Computed values

pristine (1̄11) facet of m-HfO₂, C atom (bonded to N and 2 C; one of 2 alike) of intact adsorbed benzotriazole, coverage 0.76 per nm²
functional: r2SCAN ΔSCF on r2SCAN+rVV10 geometries
remark: not checked against measurements; at best metastable, as a reacted form is lower
core-level C 1s binding-energy shift (relative to C bonded to N and 2 C in gaseous benzotriazole, a mean over 2 such atoms): 0.47 eV
initial-state part of the C 1s shift (relative to C bonded to N and 2 C in gaseous benzotriazole, a mean over 2 such atoms): 1.67 eV
final-state (screening) part of the C 1s shift (relative to C bonded to N and 2 C in gaseous benzotriazole, a mean over 2 such atoms): -1.20 eV

amorphous GeS2, one N2 molecule, at one cell's lowest site, centred 3.3 Å from the nearest atom of the undisturbed glass, closest contact N to Ge 2.98 Å, at rest
functional: r2SCAN+rVV10
remark: a learned potential made the glass
highest harmonic normal-mode frequency of the gas species with the glass network fixed: 2480 cm⁻¹
harmonic wavenumber ν̃ of the 2nd highest guest mode in a rigid glass matrix: 150 cm⁻¹
3rd highest harmonic frequency of the guest (host atoms fixed): 130 cm⁻¹
harmonic vibrational frequency of the guest's 4th highest mode with the glass atoms frozen: 110 cm⁻¹
harmonic vibrational frequency of the guest's 5th highest mode with the glass atoms frozen: 100 cm⁻¹
harmonic vibrational frequency of the guest's 6th highest mode with the glass atoms frozen: 80 cm⁻¹

reaction HfCp(NH)* + H* → Hf(NH)* + CpH* on Hf/N-terminated HfN(100)
functional: optB88-vdW//rev-vdW-DF2
remark: this method puts whole depositions too far uphill
Δ_rE for separately adsorbed species: 1.57 eV

an adlayer of atomic B on Ir(100), 1.19 nm² cell
functional: r2SCAN+rVV10//rev-vdW-DF2
remark: the surface itself rearranges
average formation energy per adsorbate at a coverage of 15.9 nm⁻², relative to gas-phase BH₃ and H₂: -1.89 eV
average formation energy per adsorbate at a coverage of 20.1 nm⁻², relative to gas-phase BH₃ and H₂: -1.77 eV
average formation energy per adsorbate at a coverage of 23.5 nm⁻², relative to gas-phase BH₃ and H₂: -1.39 eV

elementary step CH₃CH₂I* → C₂H₅* + I* on Ru(0001) precovered with 1.9 cyclopentadienyl groups per nm², 1.59 nm² cell
functional: harmonic transition-state theory on rev-vdW-DF2
remark: this method missed its lab check on clean surfaces' barriers; any barrier to entering the layer is left out; further bonds break past the saddle
log10(reaction probability per collision from the gas) at 300 °C, site blocking by the layer ignored: 0.0

Al substituting for Co at the coincidence interface of Si-terminated CoSi2(111) with bcc Ta(110), one solute atom per 1.22 nm², matched at 5:8 surface cells, rotated by 24.7°, Ta strained by 0.5% and -1.5%
functional: r2SCAN meta-GGA
remark: this method missed its lab check; an idealized interface, with no sites tried inside the Ta; the conductor would break within itself first
Δ(2γ_int) per solute atom in the Rice-Wang model, solute on the Ta fracture surface (negative = embrittling): -0.26 eV
W_sep(segregated) − W_sep(clean), solute on the Ta free surface: -0.03 J/m2

ruthenium aluminide (RuAl) [Pm3̄m], atomic site-swapping disorder, long-range order parameter 0.91, where 1 is ordered and 0 random, begun with parallel moments
functional: DFT (PBEsol)
typical Al–Al nearest-neighbor distance: 2.88 Å
typical interatomic distance from aluminum to the closest ruthenium atom: 2.56 Å
typical Ru–Ru nearest-neighbor distance: 2.94 Å

rutile titanium dioxide [P4₂/mnm], substitutional tantalum impurity at the titanium site (TaTi), net spin 0 μB at charge +1 and 1 μB at charge 0
functional: DD-r2SCAN
remark: depends on the cell's size
(0/+) defect level above the top of the valence band: 3.16 eV
(0/+) defect level below the bottom of the conduction band: 0.32 eV

tungsten (W) [Im3̄m], randomly distributed substitutional Ir on W sites, 12.0 per 100 lattice sites
functional: LDA on PBEsol geometries
electronic density of states at the Fermi energy, N(E_F): 0.67 states/(eV atom)

O vacancy with 2 H atoms added near the interface between SiO₂ and the polar faces of Al₀.₂₅Ga₀.₇₅N, 1.0 Å into the amorphous SiO2 from interface 1, the metal face, (0001), of Al0.25Ga0.75N against SiO2
functional: r2SCAN meta-GGA
remark: one site in one model; includes a wider rearrangement of the stack; not checked against measurements
ΔE(passivation) with H₂ molecules as the source or sink of atoms, for ε_F at midgap in Al₀.₂₅Ga₀.₇₅N (negative values exothermic): -1.06 eV

amorphous In-Zn oxide (In:Zn = 1:3), O atom (bonded to 2 In and 1 Zn; 2.97 Å from the defect) at an O vacancy (charge +2; the missing O was bonded to 1 In and 3 Zn; nearest metals Zn at 2.2 Å, Zn at 2.4 Å, Zn at 2.4 Å, In at 2.6 Å and Zn at 3.1 Å)
functional: r2SCAN meta-GGA
remark: not checked against measurements; a learned potential made the glass; without the cell's charged background, about 0.2 eV higher per unit of positive charge; with the core hole its sign may differ
initial-state O 1s core-level shift (CLS) from the mean O binding energy in the defect-free film: -0.42 eV
O 1s binding energy shift without final-state effects, relative to the same atom in the absence of the defect: 0.30 eV

amorphous In-Ga mixed oxide with a molar In-to-Ga ratio of 1:2, O vacancy holding one H (charge 0; as H on metal; the missing O was bonded to 1 In and 2 Ga; nearest metals Ga at 1.8 Å, Ga at 1.9 Å, In at 2.5 Å, In at 3.3 Å and Ga at 3.4 Å)
functional: LAK on r2SCAN geometries
remark: not checked against measurements; a learned potential made the glass; this form is never the stable one in HSE06
rms EPR linewidth ΔB_rms (whole pattern, In, Ga and H hyperfine structure): 113.5 mT
rms width of the whole ESR spectrum from In, Ga and H hyperfine coupling with the dominant nucleus omitted: 63.1 mT
spin-density participation ratio normalised to a cell of about 180 atoms: 0.041

Ge(100)-2×1 with the dangling bond of every dimer atom saturated by one H, etch step (*Ge)2(*GeH)Ge• + CF4(g) → (*Ge)2(*GeH)GeF + CF3(g) (the dangling bond taking F from CF4), 1.28 nm² cell
functional: r2SCAN+rVV10
zero-point energy correction to the barrier relative to the adsorbed reactant: -0.08 eV
change in zero-point energy from the separated reactants to the transition state: -0.07 eV
ΔZPE for reactant adsorption: 0.01 eV
ΔE_ZPE (separated reactants → separated products): -0.07 eV

bare α-Al2O3(0001), C atom (in C11H10Co2O5; bonded to O and Co; one of 5 alike) of the adsorbed product of the step CCTBA → CO* + C11H10Co2O5* (CCTBA dissociates at its Co-C bond), coverage 0.73 per nm²
functional: r2SCAN ΔSCF on r2SCAN+rVV10 geometries
remark: not checked against measurements; the product may have lower forms; less sure, as electrons probably drifted into a level that the hole pulls down
core-level C 1s binding-energy shift (relative to C bonded to O and Co in gaseous CCTBA, a mean over 6 such atoms): -1.06 eV
final-state (screening) part of the C 1s shift (relative to C bonded to O and Co in gaseous CCTBA, a mean over 6 such atoms): -0.97 eV

the reaction HCOOH* → COOH* + H* on Mo(110) precovered with 2.9 (CH3)3CN per nm², 1.75 nm² cell
functional: rev-vdW-DF2
remark: this method missed its lab check on clean surfaces' barriers; the clean surface's cell may differ in width
difference in gas-referenced transition-state energy between the covered and clean surfaces (covered − clean): 0.17 eV

wurtzite aluminum nitride, oxygen at an interstitial site (Oᵢ), net spin 0 μB at charge 0 and 1 μB at charge -1
functional: HSE06 hybrid DFT
remark: one charge is never the lowest (negative U); the carrier changes its orbital on the way; one vibration describes it poorly; from an extrapolated curve; such barriers missed their lab check, and real ones can be far lower
classical electron capture barrier at charge 0 from the configuration coordinate diagram: 0.51 eV
Marcus barrier height for electron trapping at the defect with charge 0: 0.28 eV
activation barrier for capture of a hole at charge -1, Marcus model: 0.01 eV

Al(CH₃)F/D0_23-ZrAl₃(110) (Al-terminated)
functional: rev-vdW-DF2
remark: this method missed its lab check
ΔE_form (ref. Al(s), CH₄(g), HF(g), H₂(g)): -1.92 eV

wurtzite gallium nitride, substitutional iron impurity at the gallium site adjacent to a substitutional zinc impurity at the gallium site (FeGa–ZnGa), charge -1, spin 5/2, about Cs symmetry, nucleus: N with 2 Ga at 1.91 Å, 1 Fe at 1.92 Å and 1 Zn at 2.03 Å, 1.92 Å from the atom with the most spin
functional: PBEsol on HSE06 geometries
isotropic part of the nitrogen-14 hyperfine tensor: 4.67 MHz
dipolar hyperfine coupling T of ¹⁴N (A∥ = A_iso + 2T): 0.81 MHz
Voronoi atomic spin population ρ: 0.250 electrons

clean Ag(111) surface, band of the symmetric Si-C stretch of CH3 bonded to Si (one mode per cell) at the reacting site after the step SiMe3(NMe2) → SiMe3* + NMe2*, 1.2 nm² cell
functional: rev-vdW-DF2
remark: such values missed their lab check in r2SCAN+rVV10; the product may have lower forms
wave number (harmonic): 587 cm⁻¹

zinc-blende boron arsenide, substitutional silicon impurity at the boron site adjacent to a vacancy on the boron sublattice (SiB–VB), charge -2, atom: Si with 4 As at 2.26 to 2.30 Å, part of the defect
functional: HSE06 ΔSCF on r2SCAN geometries
remark: such values missed their lab check; one k-point can split like atoms by about 0.3 eV; the frozen core may make Si's shifts 10 to 20% too large
Si 2p core-level binding energy shift relative to substitutional Si on the B site in charge state +1: -1.40 eV

β-Si₃N₄(0001) with OH and NH coverages of 6.0 and 6.0 nm⁻², band of the antisymmetric C-H stretch of CH3 bonded to N (the higher in wavenumber of 2 such; 3 modes per cell) at the reacting site after the step O-H* + Hf(NMe2)4 → O-Hf(NMe2)3* + HNMe2, 1.5 nm² cell
functional: rev-vdW-DF2
remark: the product may have lower forms
mean length of the bonds involved in the stretch: 1.101 Å

CCC on Al/Cu-terminated η2-CuAl(001) (axis setting b < c < a)
functional: r2SCAN+rVV10//rev-vdW-DF2
remark: the same calculation in rev-vdW-DF2 missed its lab check
ΔE_f [CH₄(g)/H₂(g) reference]: 7.20 eV

α-cristobalite SiO2(101) with 4.9 single silanols per nm², band of the C-C stretch of CH3 bonded to C (one mode per cell) at the reacting site after the step O-SiMe3* + ZnEt2 → O-ZnEt* + SiMe3Et (earlier: SiMe3(NMe2) binds at O-H and loses NMe2 as HNMe2), 1.6 nm² cell
functional: r2SCAN+rVV10
remark: such values missed their lab check in r2SCAN+rVV10; the product may have lower forms
wave number (harmonic): 1012 cm⁻¹
harmonic vibrational frequency upon H-to-D isotopic substitution: 884 cm⁻¹

Zn/Si co-substituted wurtzite AlN with cation-site fractions of 16.7% Zn and 16.7% Si, (0001) film at +3% biaxial strain, one quasi-random Al32Zn8Si8N48 cell, uniform polarization reversal through the layered hexagonal structure
functional: HSE06 on r2SCAN+rVV10 geometries
remark: not checked against measurements
ΔE_sw (switching barrier): 323.2 meV per formula unit